Ga dangling bond (backed by three N) with added H near the interface of Al2O3 on Al0.25Ga0.75N(0001), d = 0.8 Å into Al0.25Ga0.75N, interface 1: Ga-polar Al0.25Ga0.75N(0001)/Al2O3; HSE06 hybrid DFT (remark: one site in one model; a lower structure may be missing; not checked against measurements); binding energy (positive if bound) relative to interstitial H 5.0 Å into the Al0.25Ga0.75N (Fermi level at mid-gap of Al0.25Ga0.75N): 0.9 eV; binding energy (positive if bound) relative to interstitial H 5.0 Å into the Al0.25Ga0.75N (Fermi level at the CBM of Al0.25Ga0.75N): 1.97 eV
anion dissociation (Ti(O)H2⁻ → TiH2⁻ + O, gas phase); ωB97M-V//ωB97X-D3(BJ) (remark: not checked against measurements; unsure, as CCSD(T) disagrees; a ground state's spin is unsure); dissociation energy (T = 0 K): 7.97 eV
OH-bearing a-SiO2 + 5.5 HF(ads)/nm² in a rearranged geometry, 1.45 nm² supercell; r²SCAN+rVV10 (remark: a rebuilt layer, which a real surface needn't reach; from a provisional projection; one patch of a glass that a learned potential made); ⟨ICOHP⟩ of F–Si bonds, added F bound to 1 Si: -8.70 eV; mean BO(F–Si) by ICOBI, added F bonded to 1 Si: 0.64
hydroxylated wurtzite ZnO(0001) with a bridging OH density of 5.6 × 10¹⁴ cm⁻², Zn atom (in C2H5O3Zn; bonded to O, and to 2 O of the surface) of the adsorbed product of the step O-ZnEt* + O3 → O-Zn(OOOEt)* (earlier: ZnEt2 binds at O-H and loses Et as C2H6), θ = 0.92 nm⁻²; HSE06 ΔSCF on r²SCAN+rVV10 geometries (remark: its lab check passed, but had no case like this; the slab has an unscreened polarization field; the slab's own field lowers the top's lines by roughly 0.2 eV against the substrate's; its calibration, in a metal, may not carry over; the product may have lower forms); binding energy E_b of the zinc 2p3/2 level with respect to the vacuum level of the surface without adsorbates (calibrated to one measured line): 1025.10 eV
amorphous InGaZnO4, O atom (bonded to 1 In, 2 Ga and 1 Zn; 2.92 Å from the defect) at an O vacancy holding two H (charge 0; as two H on metals; the missing O was bonded to 1 In, 1 Ga and 1 Zn; nearest metals Ga at 1.9 Å, Zn at 2.3 Å, In at 2.5 Å, Ga at 2.8 Å and Ga at 3.1 Å); r2SCAN meta-GGA (remark: not checked against measurements; a learned potential made the glass; includes a lasting rearrangement of the glass; with the core hole its sign may differ); O 1s binding energy shift without final-state effects, relative to the O average in the defect-free film: -0.19 eV; O 1s BE shift (initial state only, same atom, defective minus pristine): -0.12 eV
a Ga dangling bond (backed by three N) near the interface of Al2SiO5 on GaN(0001), 0.9 Å into the GaN from interface 1, the Ga face, (0001), of GaN against Al2SiO5, total charge +1, reaction: Ga-H + H on an anion → bare Ga + H2; r2SCAN meta-GGA (remark: one path at one site in one model; not checked against measurements); E_a,rev: 0.16 eV
m-zirconia, Zr monovacancy, total magnetic moment 0 μB for q = 0 and 1 μB for q = -1; DD-r²SCAN; (0/−) thermodynamic transition level above the valence band edge: 2.19 eV; (0/−) thermodynamic transition level below the conduction band edge: 3.82 eV
amorphous HfO2 on amorphous In3GaZn2O8, In atom (bonded to 5 O at 2.06 to 2.25 Å; 4.7 Å into the amorphous In3GaZn2O8 from the interface) in a stack; r²SCAN ΔSCF on HSE06 geometries (remark: atoms' shifts narrowly missed their lab check; one small model of the interface); In 3d CLS vs. mean BE inside a-In3GaZn2O8: 0.31 eV